Crystal; Symmetry; System; Theory; Remark; Theoretical decrease in band gap [eV]; Valence band edge shift with respect to the perfect crystal [eV]; ΔEc relative to the perfect crystal (positive = higher in energy) [eV]
SiC; P6₃mc, hexagonal; (4,2) stacking fault on (0001), 4H polytype, Zhdanov numbers counted towards the Si face, repeated every 45 Å; TASK on r²SCAN geometries; not checked against measurements; 0.456; 0.015; -0.441
cadmium sulfide CdS; P6₃mc, hexagonal; (0001) I2 intrinsic stacking fault, under 3% tensile strain along the plane's normal, counting the work against that constant stress, repeated every 49 Å; DFT (r2SCAN); not checked against measurements; 0.015; 0.004; -0.012